Simulation summary

Task: estimate the r2SCAN result for Au on Y's site in YAl3N4 (space group Cm) (an ordered alloy) (remark: this charge state isn't settled).
Answer: nearest-neighbour distance d_NN of Au (neighbour: N), charge +1 2.02 Å and distance of the Au atom from the lattice site, charge +1 0.36 Å